Computed values

Q: What does SevenNet-0+D3(BJ) (machine-learned potential) give for C₆H₈FNS₂ [P4₁, #76]?
A: The elastic constant C44 is 7.48 GPa and the Poisson's ratio (Voigt–Reuss–Hill average) is 0.390.

Task: estimate the HISS result for Nb₃TiSi₂Sn₂ [P3m1, #156].
Answer: calculated bandgap energy 0.00 eV

Q: What does evGW0@r2SCAN give for SrAg₂SnS₃Se [P2, #3]?
A: The median of the optical transition energies is 6.040 eV.

Q: What does r2SCAN give for TlTeS [P2₁/c, #14]?
A: The average nearest-neighbor distance at the 5-coordinate Tl site is 2.794 angstrom.

Task: estimate the r2SCAN result for Pd₃NiCu₂ [P4/mmm, #123].
Answer: elastic constant C13 172.4 GPa, elastic constant C33 191.1 GPa, elastic constant C44 113.0 GPa, largest atomic spin magnetic moment 1.057 Bohr magnetons and Poisson's ratio (Voigt–Reuss–Hill average) 0.374

Q: What does r2SCAN give for PbGeAs2 [I-42d] (at 1 GPa)?
A: The lattice parameter a is 6.998 angstrom, the c-axis length is 8.438 angstrom, the mass density is 6.906 g/cm^3, the ⟨d_NN⟩ is 2.566 angstrom, the minimum first-shell distance around Ge is 2.419 angstrom and the maximum first-shell bond length around germanium is 2.419 angstrom.

Task: estimate the PBEsol result for CdSbSe₂Cl [C2/m, #12] (remark: doubtful).
Answer: ε(0) 37.0

Task: estimate the r2SCAN-L result for MgLi₂SnS₄ [I4̄2m, #121].
Answer: CBM effective mass 0.39 m₀

Task: estimate the r2SCAN+rVV10 result for TaCr₂AlC₂ [P6₃/mmc, #194].
Answer: electronic density of states near the Fermi level (within about 0.4 eV) 0.335 states/eV per atom, spin polarization near E_F 10.66 % and largest atomic spin magnetic moment 1.917 Bohr magnetons

Q: What does LDA give for Mg₂CdI₆ [C2/m, #12] (at 4 GPa)?
A: The volume is 29.1 Å³ per atom.

Task: estimate the r2SCAN result for Pt2Cu3Al5 [P4/mmm] (+1.2% uniaxial strain along [110]).
Answer: electronic density of states near the Fermi level (within about 0.2 eV) 0.254 states/eV per atom, strain energy per atom 0.541 meV atom⁻¹ and uniaxial stress (tension positive) 1.281 GPa

Task: estimate the HSE12s result for YRhC [P4₂/mmc, #131] (remark: without LO-TO splitting).
Answer: maximum zone-center phonon frequency (no LO-TO splitting) 810 cm^-1

Q: What does BEEF-vdW give for ZrScGa₄ [P6/mmm, #191]?
A: The volume is 17.9 Å³ per atom.

Q: What does PBEsol give for NaBaZnBi [F4̄3m, #216]?
A: The Poisson's ratio (Voigt–Reuss–Hill average) is 0.303, the polycrystalline longitudinal sound velocity is 2.701 km/s, the transverse elastic wave velocity in the polycrystal is 1.435 km/s and the Debye characteristic temperature from elastic data is 151.4 K.

Task: estimate the optPBE-vdW result for 1T-HfSe2 [P-3m1].
Answer: isotropic shear modulus μ (Hill approximation) 20.10 GPa, isotropic Young's modulus in the Voigt–Reuss–Hill (VRH) scheme 49.15 GPa, ΔE relative to Pnma -259.9 meV atom⁻¹ and Poisson's ratio (Voigt–Reuss–Hill average) 0.223

Q: What does PBEsol give for Ir₂CuAl₄ [R3̄m, #166]?
A: The electronic density of states near the Fermi level (within about 0.2 eV) is 0.260 states/eV per atom.

Q: What does mBJ give for strontium aluminum niobate [P4/mmm, #123] (+2% uniaxial strain along [001])?
A: The calculated bandgap energy is 1.47 eV.

Q: What does vdW-DF2 give for ScNi3B2 [P6/mmm]?
A: The elastic constant C33 is 293.1 GPa, the elastic constant C44 is 104.2 GPa, the Poisson's ratio (Voigt–Reuss–Hill average) is 0.302, the polycrystalline longitudinal sound velocity is 7.000 km/s, the transverse elastic wave velocity in the polycrystal is 3.725 km/s and the Debye characteristic temperature from elastic data is 554.2 K.

Q: What does MACE-MPA-0 (machine-learned potential) give for Ti₂Cr₂N₃ [I4/mmm, #139] (+4.5% shear strain between [110] and [001])?
A: The strain energy per atom is 5.289 meV atom⁻¹ and the tangential stress is 3.871 GPa.

Task: estimate the LDA result for Pt₃Pd₂Cu [P3̄m1, #164].
Answer: ΔE_f -0.07 eV per atom

Task: estimate the optPBE-vdW result for SnCu₃O₄ [Pc, #7] (remark: doubtful: it includes the strain energy of another functional's geometry).
Answer: ΔE_f -0.83 eV per atom

Q: What does GFN1-xTB (tight binding) give for PbGeSi₄N₈ [Pm, #6]?
A: The isotropic shear modulus μ (Hill approximation) is 58.89 GPa, the isotropic Young's modulus in the Voigt–Reuss–Hill (VRH) scheme is 154.6 GPa, the Poisson's ratio (Voigt–Reuss–Hill average) is 0.312, the polycrystalline longitudinal sound velocity is 6.736 km/s and the transverse elastic wave velocity in the polycrystal is 3.520 km/s.

Task: estimate the LDA result for 3R-NbS2 [R3m].
Answer: ⟨v_F⟩ 2.550 10⁵ m/s

Q: What does WC give for Cs₂IrBr₅ [P4/mmm, #123]?
A: The net spin moment is 0.00 μB/atom.

Q: What does PBEsol give for In3Al4P4Sb3 [R3m]?
A: The electronic density of states near the Fermi level (within about 0.4 eV) is 0.142 states/eV per atom.

Q: What does PBEsol give for SnBiO₄ [I4̄m2, #119]?
A: The ΔE_f is -1.32 eV per atom.

Q: What does MACE-MPA-0 (machine-learned potential) give for In₄AlAs₅ [Cm, #8] (-0.75% biaxial strain in the (100) plane)?
A: The volume is 28.0 Å³ per atom.

Task: estimate the rSCAN result for C₁₀H₈N₂ [P2₁/c, #14] (+1% uniaxial strain along [001]) (remark: doubtful).
Answer: CBM effective mass 6.24 m₀

Q: What does HLE17 give for SeOCl₂ [P2₁/m, #11]?
A: The photon energy at which the absorption coefficient reaches 10 μm⁻¹ is 3.582 eV, the reflectance at 589 nm is 12.57 %, the index of refraction at 589 nm is 2.098, the absorption index k at 589 nm is 0.000, the index of refraction at 193 nm is 1.534 and the absorption index k at 193 nm is 0.287.

Task: estimate the PBEsol result for ZrHf₃Si₃Ge [Pm, #6] (on the lattice of ZrTi3Si3Ge).
Answer: electronic density of states near the Fermi level (within about 0.2 eV) 0.237 states/eV per atom

Task: estimate the r2SCAN result for CoAu₂Ga₂ [P3m1, #156].
Answer: electronic density of states near the Fermi level (within about 0.2 eV) 0.445 states/eV per atom, spin polarization near E_F -30.85 % and largest atomic spin magnetic moment 1.739 Bohr magnetons

Q: What does r2SCAN-L give for Zr₆FeSb₂ [P6̄2m, #189]?
A: The ΔE_f is -0.52 eV per atom.